compound & symmetry & case & theory & remark & result & measured \\
\hline
Fe3Co intermetallic & #123 & (111) slab & r2SCAN & - & E_surf 2.6 J/m2 & - \\
Al2CS & #122 & - & r²SCAN+rVV10 & - & calculated Eg 2.0 eV & - \\
ordered ZnTe0.2Se0.8 & #160 & (11-20) slab & r²SCAN+rVV10 & - & valence band maximum below the vacuum level 5.6 eV & - \\
Y6MgSi2S14 & #143 & - & HSE06 & - & calculated Eg 3.1 eV & Y6MgSi2S14 (hexagonal, P63): band gap 2.26 eV \\
L12 Ni3Ge & #221 & - & r2SCAN & - & ρ 9.37 g cm⁻³; E_hull (compound itself excluded from the hull) -37 meV/atom; cohesive energy (E_coh) 4.70 eV atom⁻¹; DOS at EF 0.53 per eV per atom & - \\
Mg3N2 & I4/mmm & - & r2SCAN & - & net spin moment 0.0 μB per atom & - \\
HgSbP & #5 & (130) slab & r²SCAN+rVV10 & perhaps lowered by a distortion & E_surf 0.5 J/m2 & - \\
Ca3Ga2O6 (calcium gallium oxide) & #139 & (001) slab & r2SCAN & - & E_surf 1.0 J/m2 & - \\